Computed values

Zn2Cd6Se5Te3 [#156] was studied in r²SCAN0, where its calculated minimum direct band gap equals 1.805 eV.

Within evGW0@PBEsol, SrSn3Ti4O12 [Amm2] (at 8 GPa) is found to have a calculated minimum direct band gap of 2.987 eV.

Within mBEEF, Sc2C3N6 [#167] (at a pressure of 2.5 GPa) is found to have a calculated minimum direct band gap of 3.908 eV.

C6H2Cl2O4 [P21/c] (at 3 GPa) was studied in HSE06+D3(BJ), where its calculated minimum direct band gap equals 1.832 eV and its hole eff. mass (directional harmonic avg.) equals 2.339 m₀.